DFT results

clean α-Al₂O₃(0001) slab, surface O atom (bonded to 3 Al, and to Si of the adsorbate; 0.1 Å below the adsorbate-free surface's top heavy atom; one of 2 alike) beside the adsorbed product of the step SiH3* → SiH2* + H* (earlier: SiH3(NiPr2) dissociates at its bond to NiPr2), coverage 0.73 per nm²; r²SCAN+rVV10 (remark: the product may have lower forms); shortest O–Al bond 1.79 Å; length of the longest oxygen–aluminum bond 1.99 Å; O(surface)-Si(adsorbate) bond distance 1.90 Å